Computed values

crystal, space group, system, functional, result
IrAlO4, I41md, -2% uniaxial strain along [110], GGA-PBEsol, density of states within about 0.4 eV of the Fermi energy 0.332 states/eV per atom; strain-induced change in total energy 1.945 meV/atom; uniaxial stress σ (positive in tension) -2.999 GPa
MoRu4Al3, Pmmm, -, SCAN+rVV10, density of states within about 0.4 eV of the Fermi energy 0.318 states/eV per atom
Pt-Ni compound Pt5Ni7, P2, -, EV93, density of states within about 0.4 eV of the Fermi energy 1.311 states/eV per atom; spin polarization near EF -57.98 %; largest atomic spin magnetic moment 0.834 μB
ZrGe5P8, I-4, -, GGA-PBEsol, density of states within about 0.4 eV of the Fermi energy 0.286 states/eV per atom
NiMnTe2O8, P-3m1, in the MnNiSe2O8 lattice, GGA-PBEsol, density of states within about 0.4 eV of the Fermi energy 0.214 states/eV per atom; spin polarization near EF 34.20 %; largest atomic spin magnetic moment 4.255 μB
Pt7Ni5, Pmm2, +2% biaxial strain in the (010) plane, r²SCAN, density of states within about 0.4 eV of the Fermi energy 0.801 states/eV per atom; spin polarization near EF -38.99 %; largest atomic spin magnetic moment 1.094 μB; strain-induced change in total energy 12.99 meV/atom; ⟨σ∥⟩ (tension positive) 7.508 GPa
W3VSe8, P-6m2, +1.6% biaxial strain in the (10-10) plane, rev-vdW-DF2, density of states within about 0.4 eV of the Fermi energy 0.203 states/eV per atom; spin polarization near EF -12.71 %; largest atomic spin magnetic moment 0.857 μB; strain-induced change in total energy 3.378 meV/atom; ⟨σ∥⟩ (tension positive) 1.649 GPa
niobium tin carbide (Nb5Sn3C), P63/mcm, in the Nb5Al3C lattice, GGA-PBEsol, density of states within about 0.4 eV of the Fermi energy 0.557 states/eV per atom
cobalt nitride (CoN2), Pnnm, -, SCAN+rVV10, density of states within about 0.4 eV of the Fermi energy 0.278 states/eV per atom; spin polarization near EF -12.63 %; largest atomic spin magnetic moment 0.485 μB
niobium tungsten vanadium selenide (Nb2WVSe8), Cmmm, -, HSE, density of states within about 0.4 eV of the Fermi energy 0.399 states/eV per atom; spin polarization near EF -11.42 %; largest atomic spin magnetic moment 2.243 μB
calcium silver zinc silicide (CaAgZnSi2), F222, I-4m2 ordering, AM05, density of states within about 0.4 eV of the Fermi energy 0.208 states/eV per atom
Pd9AgBi2, P4/mmm, at 2 GPa, r2SCAN+SOC, density of states within about 0.4 eV of the Fermi energy 0.607 states/eV per atom